First-principles data

PET-OMat-S (machine-learned potential) run on tetragonal CuZrSiP (P4/nmm) finished: average volume per atom = 15.3 Å³/atom
PET-OMat-S+D3(BJ) (machine-learned potential) run on monoclinic ordered CdSiSb0.5P0.5As (C2) finished: average volume per atom = 24.4 Å³/atom
DFT (PBEsol) run on orthorhombic Al3NiFe4 (Cmmm) finished: average volume per atom = 11.1 Å³/atom
MACE-MPA-0 (machine-learned potential) run on rhombohedral GaTi3O6 (R3) finished: average volume per atom = 10.6 Å³/atom
DFT (r2SCAN) run on RaSr2F6 (I4/mmm) finished: average volume per atom = 17.9 Å³/atom
DFT (r2SCAN) run on monoclinic Ca2LiNTe (C2/m) finished: average volume per atom = 20.4 Å³/atom
DFT (PBEsol) run on monoclinic BiSn6Ni (C2/m) finished: average volume per atom = 28.2 Å³/atom
SCAN0 run on cubic NbFePbBaO6 (F-43m) finished: average volume per atom = 12.8 Å³/atom